PBE+D3(BJ) run on Sn2ZrS5Se in P3m1, No. 156, As_S (site 2 of 5), 2.86% As-doped finished: net μ_spin per cell = 1 Bohr magnetons, largest local spin magnetic moment μ_spin = 0.246 Bohr magnetons
r²SCAN+D4 run on Sr2CN2Cl2 in C2/m, (010) surface, 6.3 Å film finished: electron affinity (EA) = 1.15 eV
LDA run on WMoS4 in Pmma, sheet, 1 layer finished: E_vac − E_VBM = 5.87 eV
PBE run on hexagonal NiMnGe(11-20) surface, 4.1 Å slab finished: surface formation energy = 1.37 J/m²